First-principles data

[DFT-r2SCAN] ruthenium at the Σ17 (410)[001] symmetric tilt grain boundary in fcc copper, substituting for Cu, 3.79 solute atoms per nm² (remark: the functionals differ on the solute's moment): magnetic moment of the Ru solute = 1.42 μB